Computed values

Crystal & Space group & System & Theory & Mean atomic volume [Å3/atom] \\
\hline
TiMo2TaS8 & P-6m2 & +0.8% uniaxial strain along [1-100] & rev-vdW-DF2 & 18.6 \\
Pb2Cd3SnS6 & P3m1 & - & PET-OMAD-S (machine-learned potential) & 22.2 \\